{"compound": "MgO", "space_group": "Fm-3m", "system": "Ni on Mg's site, charge 0, spin 1, about Oh symmetry, nucleus: Ni with 6 O at 2.11 Å, part of the defect and with the most spin", "method": "HSE06 hybrid DFT", "remark": "transition-metal guests' couplings missed their lab check; much of the isotropic part may be the PAW potential's error; the orbital term is left out, and may be large", "principal ⁶¹Ni hyperfine value (smallest in size) [MHz]": 74.5, "principal ⁶¹Ni hyperfine value (middle in size) [MHz]": 74.5, "principal ⁶¹Ni hyperfine value (largest in size) [MHz]": 74.5, "core-polarization part of the isotropic ⁶¹Ni hyperfine coupling [MHz]": 85.9}